Simulation summary

Calculations on CeNi3 (space group R-3m) with DFT-r2SCAN yield a density of 9.27 g/cm³, an energy above competing phases of 0 meV/atom, a cohesive energy of 4.81 eV/atom and a states at Fermi level of 1.04 per eV per atom. Calculations on CH3|Si6|H at −3% strain with 11×10¹² electrons per cm² with DFT-r2SCAN yield a Stark shift of the gap of -63 meV, a gate voltage of 2.66 V and a capacitance-equivalent thickness of 1.77 nm. With DFT-PBE, we obtain for Lu1 Te6 Zr2 (space group P-31m, no. 162) a density of 6.34 g/cm³, an energy above competing phases of 42 meV/atom, a cohesive energy of 4.38 eV/atom and a states at Fermi level of 0.29 per eV per atom. With r2SCAN+D4, we obtain for PtSeS (space group P3m1) a volume of 20.1 Å³/atom. Calculations on B-type Dy2O3 with a learned potential, on slabs that it relaxed and DFT didn't yield a mean surface energy of the equilibrium shape, from slabs that a learned potential relaxed and DFT didn't of 1.11 J/m², a share of the equilibrium shape on its main form of face, from slabs that a learned potential relaxed and DFT didn't of 26 %, a flatness of the equilibrium shape, from slabs that a learned potential relaxed and DFT didn't of 1.28, an elongation of the equilibrium shape, from slabs that a learned potential relaxed and DFT didn't of 1.01 and a sphericity of the equilibrium shape, from slabs that a learned potential relaxed and DFT didn't of 0.89. With r2SCAN+rVV10, we obtain for NaCl-type ScBi an energy of formation of -0.86 eV/atom. With DFT-r2SCAN, we obtain for URh2Zn2 (space group I4/mmm) (remark: the magnetic order is undecided) a net moment of 0.00 μB/atom. Calculations on the (0001) surface of CaSn2N2 (space group P-3m1) with r2SCAN+rVV10 yield an ionization energy of 5.62 eV. With r2SCAN+U, we obtain for K4FeCrO8 (space group Pmn21) a volume of 16.4 Å³/atom. Calculations on CsAlW2O8 (space group P-3m1) with DD-r2SCANH with spin-orbit coupling yield a computed band gap of 8.46 eV. With DFT-r2SCAN, we obtain for CaO2 (space group C2/c) an energy of formation of -2.16 eV/atom. Experimentally, CaO2 (tetragonal, I4/mmm) has a formation enthalpy of -659 kJ/mol. With DFT-r2SCAN, we obtain for Al8 Mo3 (space group C2/m, no. 12) a volume of 14.9 Å³/atom. With r2SCAN+rVV10, we obtain for Bi1 Hf2 (space group P4/nmm, no. 129) an energy of formation of -0.14 eV/atom. Calculations on a (0 0 1) slab of matlockite (PbClF) (space group P4/nmm, no. 129) with r2SCAN+rVV10 yield an ionization energy of 7.58 eV. Calculations on B4 C5 Ce8 N3 (space group Cm, no. 8) with r2SCAN+rVV10 yield an energy above competing phases of 35 meV/atom and a states at Fermi level of 0.52 per eV per atom. With DFT-r2SCAN, we obtain for B1 W3(1 7 0) surface (space group Cmcm, no. 63) a surface energy of 3.27 J/m2. With DFT-r2SCAN, we obtain for LuNiAs (space group F-43m) an energy of formation of -1.01 eV/atom. Calculations on F–Si–O–Si–Br dimers at −1% strain with DFT-PBE yield a strain and crowding energy of 0.24 eV per dimer and an ionisation energy of 5.75 eV. With r2SCAN+rVV10, we obtain for Br1 N1 Zr1 (space group R-3m, no. 166) an energy of formation of -1.94 eV/atom. Calculations on Si: silicon with 1 Pd and 2 H added, and 1 Si removed, in charge state −1, structure cfa197 with PBEsol yield an energy from the start of -0.65 eV. Calculations on AuBe5-type ZrNi5 (space group F-43m) with DFT-PBE yield a net moment of 0.10 μB/atom. Calculations on 0.8-micron-thick Al3GaP4 with 1E15/cm³ doping with DFT-PBEsol yield an energy above the binaries of 3.1 meV per atom. With DFT-r2SCAN, we obtain for In1 Mg1 Pt1 (space group Pnma, no. 62) a density of 9.66 g/cm³, an energy above competing phases of 29 meV/atom, a cohesive energy of 3.91 eV/atom and a states at Fermi level of 0.29 per eV per atom. With DFT-r2SCAN, we obtain for Hf2PON (space group P3m1) an energy of formation of -2.21 eV/atom. With B3LYP-D3(BJ), we obtain for HF + CC(F)(F)C(=O)O (T = 250 °C, P = 10000 Pa) (remark: the pressure is the additive's, beside 1,000 Pa of HF) a helper's saddle energy on nitride of -0.40 eV and a helper's saddle energy on oxide of 0.24 eV. Calculations on H_i in Ag1 Cl6 K2 Sb1 (space group P2_1/c, no. 14) with r2SCAN+rVV10, against HSE06's band edges yield a defect's donor level, below the conduction-band bottom of 1.57 eV, a defect's acceptor level, above the valence-band top of 1.18 eV and a defect's deepest level, from the nearer band edge of 1.18 eV. Calculations on Hg1 O2 Zn1 (space group P6_3/mmc, no. 194) with DFT-r2SCAN yield an electronic permittivity by r2SCAN of 6.23. Calculations on neutral V_O in Ba1 Cu2 Mn1 O6 (space group R-3, no. 148) (oxygen chemical potential at its upper limit) with r2SCAN+U yield a defect formation energy of 2.11 eV. With DFT-r2SCAN, we obtain for Tb2Al3C3H2 (space group R3m) a density of 5.95 g/cm³ and a states at Fermi level of 0.198 per eV per atom. Calculations on HfN-gated GaN with a 13-monolayer nitride barrier (layer sequence 7×Al, In, Al, Ga, 3×Al) and In in channel monolayer 5 at strain ε = +0% with PBE (remark: planes in order from the GaN) yield a sheet density of 22.4 10¹²/cm², a least buckling of a nitride plane of 0.57 Å, a depth of the electron gas of 9.91 Å and a subband splitting of 0.336 eV. Calculations on MgSc2O4 (space group Fd-3m) with DFT-r2SCAN yield a density of 3.54 g/cm³ and a cohesive energy of 6.58 eV/atom. With DFT-r2SCAN, we obtain for K1 P2 Pt2(1 1 1) surface (space group C2/m, no. 12) a work function of 4.05 eV.